{"formula": "vacuum-separated HfO2 (001) slab containing 6 cation planes and constructed from the non-centrosymmetric orthorhombic structure (space group Pca2_1)", "case": "polar axis c, 1×2 cell, with 2 × (OH⁻ added on the positive face and H⁺ added on the negative face), doped with 1 N for O and 1 F for O per 52 Å² cell, dopants in the outermost cation layer at the polarization's positive face", "xc": "r²SCAN on r²SCAN+rVV10 geometries", "remark": "not checked against measurements; includes a lasting rearrangement of the host; sensitive to the arrangement of H", "change on doping in the vacuum-level step (polarization's positive face minus polarization's negative face) [eV]": -0.24}
{"formula": "H_i in a-In-Ga-O (In:Ga = 3:1)", "case": "simulation cell of 180 atoms, sample ID 5", "xc": "HISS", "remark": "a learned potential made the glass; the activation energy is too high, to judge by measurements", "long-range migration barrier from the deepest site (charge +1) [eV]": 1.59}
{"formula": "amorphous SiO2 film surface with an areal OH density of 4.1/nm²", "case": "reaction O-H* + MoOF4 → O-MoOF3* + HF at a full inhibitor layer of (dimethylamino)trimethylsilane (bound by SiMe3(NMe2) + H* → SiC3H9* + C2H7N; 2.8 per nm²), 1.45 nm² surface unit cell", "xc": "r²SCAN+rVV10", "remark": "not checked against measurements; one patch of a glass that a learned potential made; the slab has a lower form", "reaction energy (from the separated reactants to the adsorbed products) [eV]": 0.21, "reaction energy (from the separated reactants to the separated products) [eV]": 0.20}
{"formula": "gaseous Rh(NO)⁺", "case": "doublet, cation of: nitrosylrhodium", "xc": "ωB97X-D3(BJ)", "harmonic wavenumber (mode 1 of 4 in ascending order) [cm-1]": 215, "harmonic wavenumber (mode 2 of 4 in ascending order) [cm-1]": 218, "harmonic wavenumber (mode 3 of 4 in ascending order) [cm-1]": 575, "harmonic wavenumber (mode 4 of 4 in ascending order) [cm-1]": 2151}
{"formula": "wurtzite CdS", "case": "substitutional Sb on the Cd site (SbCd)", "xc": "r²SCAN+rVV10 with HSE06 band edges", "remark": "a further charge may be stable; a charge may not be stable", "highest stable charge [e]": 3}
{"formula": "Ge DB with Ge_2O backbonding near the Al2O3/Ge(001) interface", "case": "0.3 Å into the Ge from interface 2, the lower (001) face of Ge against Al2O3, total charge 0, reaction: Ge• + H2O → Ge-OH + H", "xc": "RPBE + transition-state theory with a kT/h prefactor", "remark": "one path at one site in one model; the bonds that change differ from those named; the released atom ends up bonded, not free; a carrier stays in the bands, so the reacting atoms have another charge; not checked against measurements", "log10 of the zero-point-corrected forward rate per second (at 125 °C)": -3.4, "log10 of the zero-point-corrected forward rate per second (at 400 °C)": 3.5, "log10 of the zero-point-corrected reverse rate per second (at 125 °C)": -1.1, "log10 of the zero-point-corrected reverse rate per second (at 400 °C)": 4.9}
{"formula": "the reaction cyclo[CH2CH2CH2CH2CH2CH2]* → cyclo[CH2CH2CH2CH2CH2CH]* + H* on Mo(110)", "xc": "optB88-vdW//rev-vdW-DF2", "remark": "not checked against measurements", "reaction energy (each species adsorbed separately) [eV]": -0.24}
{"formula": "bare TiN(100) surface versus an amorphous Al2O3 surface with 7.2 OH per nm²", "case": "initial uptake of dicarbonyl(methylcyclopentadienyl)(nitrosyl)molybdenum after the inhibitor acetic acid (100 Pa; a full layer wherever it stays), precursor pressure of 10 Pa", "xc": "transition-state theory on optB88-vdW//r²SCAN+rVV10 (no better than guessing on published processes)", "remark": "r2SCAN+rVV10 missed its lab check on sticking probabilities; first steps on ideal surfaces, not a film's selectivity; one patch of a glass that a learned potential made; the slab has a lower form; this approach missed its lab check on selectivity; uptake on Al2O3 is rough; uptake on TiN(100) is rough", "log10 of the uptake rate on TiN(100) over that on Al2O3 (150 °C)": -11.2, "log10 of the uptake rate on TiN(100) over that on Al2O3 (250 °C)": -9.3, "log10 of the uptake rate on TiN(100) over that on Al2O3 (350 °C)": -8.0}
{"formula": "amorphous InGaZnO4 quenched at 270 K/ps", "case": "Ga atom (bonded to 4 O; 3.82 Å from the defect) at interstitial H (charge +1; as a hydroxyl; nearest metals Ga at 2.4 Å, Zn at 2.6 Å, Ga at 2.6 Å, In at 2.7 Å and In at 2.7 Å)", "xc": "HSE06 on r²SCAN geometries", "remark": "such values missed their lab check; a learned potential made the glass", "quadrupole coupling C_Q of ⁷¹Ga [MHz]": 16.2}
{"formula": "CsCl-type OsAl(110) roughened by a half-monolayer strip of its own atoms between two straight steps", "case": "distance between step edges ≈ 12.7 Å, surface repeat unit of 76 Å²", "xc": "DFT (r2SCAN)", "remark": "not checked against measurements; the bare face reconstructs in a wider cell", "fraction of reflected electrons that keep their in-plane wavevector": 0.34, "fraction of electrons reflected into another band": 0.37}
{"formula": "TiN", "sg": "Fm-3m", "case": "Zn migration by the vacancy mechanism, on N's site, paired with a vacancy of N, rich limits set by the pure elements or spontaneous vacancies, ignoring other compounds", "xc": "PBEsol on r²SCAN geometries", "remark": "the same calculation in r2SCAN missed its lab check; diffusion in real samples may be far faster", "activation energy of diffusion with equilibrium vacancies (Ti-rich) [eV]": 2.74, "activation energy of diffusion with equilibrium vacancies (N-rich) [eV]": 5.27}
{"formula": "reaction Ta(N(CH3)2)3N* → Ta(N(CH3)2)2N* + N(CH3)2* on N-terminated ε-TaN(10-11)", "xc": "rev-vdW-DF2", "Ta-N distance in the transition state (breaking bond) [Å]": 3.06, "magnitude of the transition state's imaginary frequency (rigid slab) [cm-1]": 72, "net Bader charge on the adsorbate in the transition state [e]": -0.75, "zero-point correction to the forward barrier [eV]": 0.03}
{"formula": "Rh", "sg": "Fm-3m", "case": "Pt–vacancy pair (PtRh–VRh), most stable configuration on the diffusion path", "xc": "DFT (PBEsol)", "remark": "a rival form or path lies close; this method missed its lab check", "lowest principal value of the elastic dipole (positive if it expands the crystal) [eV]": -6.4, "middle principal value of the elastic dipole (positive if it expands the crystal) [eV]": -6.4, "highest principal value of the elastic dipole (positive if it expands the crystal) [eV]": -6.1}
{"formula": "rutile TiO2", "sg": "P42/mnm", "case": "vacant O site (VO), charge 0, spin 1, about C1 symmetry, nucleus: Ti with 6 O at 1.98 to 2.05 Å, 5.45 Å from the atom with the most spin", "xc": "r²SCAN on HSE06 geometries", "remark": "not checked against measurements", "quadrupole coupling eQVzz/h of ⁴⁷Ti [MHz]": 18.6}
{"formula": "the gas-phase dissociation InBr3(C2H4) → InBr2(C2H4) + Br", "xc": "CCSD(T)//ωB97X-D3(BJ)", "remark": "not checked against measurements", "bond dissociation energy at 0 K [eV]": 3.33}
{"formula": "gaseous GeH(OMe)", "case": "name: hydrido(methoxo)germanium", "xc": "binary-encounter-Bethe (BEB) theory on Hartree-Fock orbitals with an ωB97M-V threshold", "remark": "not checked against measurements", "electron-impact ionization rate coefficient (Maxwellian electrons, kT = 2 eV) [m³/s]": 3.1e-16, "electron-impact ionization rate coefficient (Maxwellian electrons, kT = 3 eV) [m³/s]": 2.2e-15, "electron-impact ionization rate coefficient (Maxwellian electrons, kT = 5 eV) [m³/s]": 1.3e-14, "electron-impact ionization rate coefficient (Maxwellian electrons, kT = 10 eV) [m³/s]": 6.1e-14}
{"formula": "AlHF2 adsorbed on the Al/Co termination of CoAl(110)", "xc": "RPBE//rev-vdW-DF2", "remark": "the same calculation in rev-vdW-DF2 missed its lab check on binding energies", "harmonic free energy of adsorption at 10 Pa (200 °C) [eV]": -0.79, "harmonic free energy of adsorption at 10 Pa (300 °C) [eV]": -0.54, "harmonic free energy of adsorption at 10 Pa (400 °C) [eV]": -0.29}
{"formula": "Rh atom dissolved interstitially in amorphous Si3N4", "case": "q = 0, mean over supercells", "xc": "PBEsol on r²SCAN geometries", "remark": "not checked against measurements; a learned potential made the glass; the guest binds to a flaw of the glass in some cells; a lower path may be missing", "barrier to migrate 10 Å from its lowest site [eV]": 2.75}
{"formula": "otherwise H-passivated Si(001)-(2×1) surface", "case": "band of the antisymmetric deformation of SnH3 bonded to Ge (2 modes per cell) at the reacting site after the step SnH4(g) → SnH3* + H* (at the two atoms of one dimer (bare Ge and bare Ge)), 2.4 nm² supercell", "xc": "r²SCAN+rVV10", "remark": "not checked against measurements; this method's intensities are noisy on Si and Ge, and weak ones by twofold or more; the product may have lower forms", "infrared intensity (per cell, field normal to the surface) [km/mol]": 6.7}
{"formula": "hydrolysis of the Si–N bond in the silicon nitride cluster model Si(NHSiH3)3-NH2 by water in aqueous solution", "case": "associative route in pure H₂O, 3 explicit waters in addition to the reactants", "xc": "ωB97M-V/C-PCM//B3LYP-D4", "remark": "this method missed its lab check; the change with temperature is unreliable; ωB97M-V's Si-N barriers are far below those from measured etch rates", "log10 of the Eyring rate per bond in s⁻¹ (80 °C, in pure water)": -2.6, "log10 of the Eyring rate per bond in s⁻¹ (160 °C, in pure water)": -1.4}
{"formula": "gas-phase reaction e + MoF3(NH2) → MoF2(NH2) + F⁺ + 2e", "xc": "ωB97M-V//ωB97X-D3(BJ)", "remark": "not checked against measurements", "thermochemical threshold energy at 0 K [eV]": 22.00}
{"formula": "gas-phase DEA reaction ZrOCl + e⁻ → ZrCl + O⁻", "xc": "r²SCAN-D4//ωB97X-D3(BJ)", "remark": "not checked against measurements; a ground state's spin is unsure", "thermochemical threshold energy at 0 K [eV]": 6.34}
{"formula": "hydroxylated α-Al2O3(0001), with 15.3 bridging OH per nm²", "case": "reaction O-H* + InMe3 → O-InMe2* + CH4 (first ligand exchange), 1.37 nm² cell", "xc": "r²SCAN+rVV10", "remark": "this method missed its lab check on barriers", "activation barrier (from the adsorbed state) [eV]": 1.01, "transition-state energy (relative to the separated reactants) [eV]": -0.28, "reverse barrier (from the adsorbed products) [eV]": 1.49}
{"formula": "diamond-cubic Ge", "case": "substitutional Mg (MgGe), minimum-energy configuration at every charge state", "xc": "DFT (r2SCAN)", "relaxation volume (charge -2, Fermi level at the valence band top) [Å³]": 12.0, "relaxation volume (charge -2, Fermi level at the conduction band bottom) [Å³]": -2.9, "slope of the formation energy with tensile biaxial strain in the (001) plane (charge -2, Fermi level at the valence band top) [meV/%]": -70, "slope of the formation energy with tensile strain under uniaxial stress along [110] (charge -2, Fermi level at the valence band top) [meV/%]": -34}